DFT results

crystal, space group, theory, magnetization M [μB/atom]
intermetallic LaY2Bi2, "P4/mbm, No. 127", r2SCAN+rVV10, 0.00
thorium plutonium carbide (ThPu2C2), "R-3m, No. 166", DFT-r2SCAN, 0.00